Calculated properties

Task: estimate the r²SCAN+rVV10 result for the reaction B-N + H2O → B-OH + H-N of one molecule with one B-N bond in Si28B24N54C8H10 model of amorphous SiBCN with 8 at.% hydrogen (at one 1.51 Å bond picked as typical, with the attacked B bonded to 2 N and 1 C, and the leaving N to 1 B and 2 Si at angles of 124° and 140° to the bond, with the molecule beside it, before it reacts) (remark: the glass is a bond-switching model).
Answer: B(attacked)–N(leaving) distance 1.50 Å, separation between the B under attack and the incoming molecule's O 3.34 Å, interatomic distance between the reacting molecule's O and the migrating H 0.99 Å and separation between the departing nitrogen and the hydrogen being transferred 3.62 Å